Calculated properties

reaction MoH(CO)(g) → Mo(CO)(g) + H(g) | ωB97M-V//ωB97X-D3(BJ) (remark: not checked against measurements) | energy required to break the bond at T = 0 K 2.93 eV
Ge(111) with a monolayer of H (one on each outermost Ge atom), etch step (*Ge)3GeF + HF(g) + H2O(g) → (*Ge)2GeF2 + *GeH + H2O(g) (HF breaking the Ge-Ge back bond, with H2O as the proton's relay), cell area 1.25 nm² | r2SCAN+rVV10 | Δμ_z per cell (TS − initial surface, z pointing out of the surface) 0.11 e Å | q_Hirshfeld(reacting F, TS) -0.24 e | q_Hirshfeld(reacting O, TS) -0.17 e | Δμ_⊥ per cell (outward positive, post-step minus pre-step surface, any gas product gone) -0.12 e Å
amorphous mixed oxide of indium, gallium and zinc in the atomic proportions 4:2:3, In atom (bonded to 5 O; 2.25 Å from the defect) at an O vacancy holding one H (charge +1; as H on metal; the missing O was bonded to 3 In; nearest metals In at 2.0 Å, In at 2.2 Å, In at 2.2 Å, Ga at 3.0 Å and Zn at 3.1 Å) | r²SCAN (remark: not checked against measurements; a learned potential made the glass; without the cell's charged background, about 0.2 eV higher per unit of positive charge; with the core hole its sign may differ) | initial-state indium 1s core-electron binding energy minus its mean value in the film without defects 0.64 eV | initial-state chemical shift of the In 1s XPS binding energy from the same atom's defect-free value 0.64 eV
lone Ru adatom on 1.5% biaxially compressed Mo(110) | r2SCAN+rVV10 | nearest-neighbour distance to Mo at the preferred adsorption site 2.37 Å | height above the topmost atom of the clean surface at the most stable adsorption site 1.81 Å | Bader charge at the most stable site -0.60 e | unsigned Hirshfeld spin moment of the adatom in its ground-state adsorption site 0.00 Bohr magnetons
Ga diffusion in bulk fcc Al | RPBE (remark: the same calculation in r2SCAN missed its lab check) | substitutional Ga energy relative to the most stable Ga site there 0.00 eV | energy of the Ga_Al–V_Al pair relative to the most stable Ga state there 0.56 eV
H/Si(110) (H-capped everywhere but the reacting site), band of the Si-H stretch of SiH bonded to three Si (2 modes per cell) at the reacting site before the step PH3(g) → PH2* + H* (at two bonded surface atoms (bare Si and bare Si)), 1.3 nm² surface cell | GGA-PBEsol | average interatomic distance in the bonds that stretch 1.509 Å
ZnInGaO4 (R3m), Pt on Zn's site, ordered model, charge +2, 2 unpaired electrons, no free-carrier scattering, 1e20 defects/cm³ | HSE06 (partly with r2SCAN force constants) + T-matrix and Boltzmann transport (remark: the same calculation in r2SCAN missed its lab check on dopants that give free carriers; the defect's scattering is probably a little low; leaves out scattering by the defect's spin or reorientation; the real, disordered material conducts heat much less well) | in-plane (⊥ c) lattice thermal conductivity at 300 K 16.9 W/(m·K) | lattice thermal conductivity along the c axis at 300 K 13.0 W/(m·K)
Zr2Au2In (P4/mbm), r2SCAN-relaxed structure | PBEsol + Boltzmann transport with a constant mean free path (remark: not checked against measurements) | transverse orbital magnetoresistance Δρ/ρ at Bλ = 100 T nm (averaged over three axes) 1.5 % | transverse orbital magnetoresistance Δρ/ρ at Bλ = 1000 T nm (averaged over three axes) 41 % | longitudinal orbital MR (three-axis average, field × mean free path = 100 T nm) 0.68 % | longitudinal orbital MR (three-axis average, field × mean free path = 1000 T nm) 13 %
4H-SiC(0001), with one OH on each top Si atom, C atom (in C3H9Si; bonded to 3 H and Si; one of 3 alike) of the adsorbed product of the step O-H* + SiMe3(NMe2) → O-SiMe3* + HNMe2, coverage 1.02 per nm² | r2SCAN on r2SCAN+rVV10 geometries (remark: an idealized termination; the product may have lower forms) | Bader charge on C in the ground state -0.72 e | C Bader charge (core-hole state, incl. hole charge) -1.39 e | increase in the adsorbate's Bader electron population with the core hole (an overestimate of the charge transfer) 0.09 | spread of initial-state C 1s binding-energy shifts over like sites (maximum minus minimum) 0.30 eV
elementary step Al(CH3CH(CH2)CH3)3I* → Al(CH3CH(CH2)CH3)3* + I* over the Al–Sc-terminated (111) surface of Al3Sc | rev-vdW-DF2 (remark: this method puts whole depositions too far uphill; an adsorbate has partly split) | ΔE of reaction with adsorbates at infinite separation -0.41 eV
methylated amorphous SiO2 (a model of SiOCH), with 2.8 Si-CH3 and 1.4 OH per nm², reaction OH* + PhPO3H2 → C6H6O3P* + H2O (PhPO3H2 = phenylphosphonic acid), 1.45 nm² cell | ωB97M-V//r2SCAN+rVV10 (remark: r2SCAN+rVV10 missed its lab check on barriers; one patch of a glass that a learned potential made; the slab may have a lower form) | E_TS − E_IS, with the adsorbed state as initial state (IS) 2.04 eV | E_TS − E(separated reactants) 0.58 eV
amorphous Si3N4 with 4.3 NH2 and 4.3 NH per nm², reaction AcOH → OAc* + H* (by O-H scission, opening one of the surface's Si-N bonds; AcOH = acetic acid), 1.16 nm² cell | r2SCAN+rVV10 (remark: not checked against measurements; its edge-sharing tetrahedra may be unusually reactive; one patch of a glass that a learned potential made; the slab has a lower form) | reaction energy from the separated reactants to the adsorbed products -1.29 eV
bare W(110), reaction Mo(CO)6 → Mo(CO)5* + CO* at a full inhibitor layer of benzotriazole (bound by benzotriazole → C6H5N3*; 2.0 per nm²), less one molecule per cell,, 1.48 nm² cell | optB88-vdW//r2SCAN+rVV10 (remark: not checked against measurements; other bonds change too) | reaction energy from the separated reactants to the adsorbed products -4.84 eV
C2H2* dissociation to 2 CH* on Ir(211) | optB88-vdW//rev-vdW-DF2 (remark: not checked against measurements) | ΔE of reaction with adsorbates at infinite separation -0.19 eV
borophosphosilicate glass with three B and two P to 14 Si (modelled as Si28B6P4O75), one He atom, at one cell's bottleneck, in a ring of 4 Si, 1 B, 2 P and 7 O atoms, centred 2.03 Å from the nearest atom of the undisturbed glass, closest contact He to O 2.33 Å, at the transition state | r2SCAN+rVV10 (remark: the glass is a bond-switching model) | net Bader charge of the helium atom -0.02 e | maximum atomic displacement of the glass 0.33 Å | strain energy of the glass network 0.14 eV
Al(Me-amd) adsorbed on Co(0001), Me-amd: N,N'-dimethylacetamidinate | rev-vdW-DF2 | adsorbate net charge from Bader charge analysis 1.00 e | work function shift on adsorption at 1 adsorbate per 0.85 nm² -1.83 eV | largest harmonic frequency of the adsorbed species 3052 1/cm